Calculated properties

According to PET-OMat-S (machine-learned potential), Co10NiAg (space group P3m1) has a Voigt–Reuss–Hill shear modulus of 76.34 GPa, an aggregate Young's modulus Y (VRH) of 199.4 GPa, an elastic constant C11 of 299.5 GPa, an elastic constant C12 of 135.4 GPa, an elastic constant C13 of 91.74 GPa and an elastic constant C33 of 309.2 GPa.
According to PBE, NaLaSn₂O₆ (space group No. 225) (at p = 12 GPa) has a Voigt–Reuss–Hill shear modulus of 98.61 GPa, an aggregate Young's modulus Y (VRH) of 255.3 GPa, an elastic constant C11 of 392.4 GPa, an elastic constant C12 of 114.3 GPa and an elastic constant C44 of 78.12 GPa.
At the PBEsol level, SnZrO₃ (space group No. 221) shows a Voigt–Reuss–Hill shear modulus of 77.99 GPa, an aggregate Young's modulus Y (VRH) of 203.0 GPa, an elastic constant C11 of 328.4 GPa, an elastic constant C12 of 91.37 GPa and an elastic constant C44 of 58.57 GPa.
According to MACE-MPA-0 (machine-learned potential), LiAlSn₂O₆ (space group No. 146) has a Voigt–Reuss–Hill shear modulus of 75.80 GPa, an aggregate Young's modulus Y (VRH) of 193.2 GPa, an elastic constant C11 of 265.0 GPa, an elastic constant C12 of 104.0 GPa, an elastic constant C13 of 75.25 GPa and an elastic constant C33 of 249.7 GPa.
At the PBEsol level, ScInN₂ (space group No. 123) shows a Voigt–Reuss–Hill shear modulus of 119.3 GPa, an aggregate Young's modulus Y (VRH) of 296.6 GPa, an elastic constant C11 of 377.5 GPa, an elastic constant C12 of 81.99 GPa and an elastic constant C13 of 126.3 GPa.
At the MACE-MPA-0 (machine-learned potential) level, aluminium nitride (AlN) shows a Voigt–Reuss–Hill shear modulus of 107.5 GPa, an aggregate Young's modulus Y (VRH) of 267.8 GPa, an elastic constant C11 of 360.7 GPa, an elastic constant C12 of 133.0 GPa, an elastic constant C13 of 90.22 GPa and an elastic constant C33 of 262.5 GPa. As measured, it has a shear modulus of 131 GPa, a Young's modulus of 310 GPa (ceramic, 99.8% pure), a C11 of 410 GPa (wurtzite, 300 K), a C12 of 149 GPa (wurtzite, 298 K), a C13 of 100 GPa and a C33 of 390 GPa.
According to PBE, Cu3Au-type MnPt₃ (remark: doubtful) has a Voigt–Reuss–Hill shear modulus of 89.86 GPa, an aggregate Young's modulus Y (VRH) of 237.0 GPa and an elastic constant C11 of 304.9 GPa.
According to PBE, rubidium chloride (RbCl) (space group No. 225) (fixed KCl cell) has a Voigt–Reuss–Hill shear modulus of 9.46 GPa, an aggregate Young's modulus Y (VRH) of 25.50 GPa, an elastic constant C11 of 66.09 GPa, an elastic constant C12 of 8.97 GPa and an elastic constant C44 of 3.50 GPa. Experiment gives unstrained RbCl (cubic, Fm-3m) a Young's modulus of 21 GPa (polycrystal, 293 K). Experiment gives unstrained RbCl (rock salt, Fm-3m) a shear modulus of 7.63 GPa (295 K, Hill average from single-crystal stiffnesses, ultrasonic pulse).
At the PET-OMat-S (machine-learned potential) level, Cr₄NbN₅ (space group No. 71) shows a Voigt–Reuss–Hill shear modulus of 113.3 GPa, an aggregate Young's modulus Y (VRH) of 290.1 GPa, a polycrystalline Poisson's ratio ν (Hill average) of 0.280, a polycrystalline longitudinal elastic wave velocity v_l of 7.476 km/s, an aggregate shear-wave velocity V_S of 4.133 km/s and a Debye characteristic temperature from elastic data of 652.3 K.
At the MACE-MPA-0 (machine-learned potential) level, Fe₂PtNi₉ (space group No. 123) shows a Voigt–Reuss–Hill shear modulus of 97.27 GPa, an aggregate Young's modulus Y (VRH) of 253.1 GPa, an elastic constant C11 of 293.0 GPa, an elastic constant C12 of 172.2 GPa, an elastic constant C13 of 168.5 GPa and an elastic constant C33 of 303.5 GPa.
According to MACE-MPA-0+D3(BJ) (machine-learned potential), BST 50/50 (BaSrTi₂O₆) (space group No. 225) has a Voigt–Reuss–Hill shear modulus of 113.7 GPa, an aggregate Young's modulus Y (VRH) of 282.2 GPa, an elastic constant C11 of 318.4 GPa, an elastic constant C12 of 112.7 GPa, an elastic constant C44 of 121.7 GPa and a polycrystalline Poisson's ratio ν (Hill average) of 0.240.
According to PET-MAD-S 1.6 (machine-learned potential), CdBe₄S₃Se₂ (space group No. 160) has a Voigt–Reuss–Hill shear modulus of 42.88 GPa, an aggregate Young's modulus Y (VRH) of 108.3 GPa, an elastic constant C11 of 131.5 GPa, an elastic constant C12 of 42.98 GPa, an elastic constant C13 of 41.07 GPa and an elastic constant C33 of 178.6 GPa.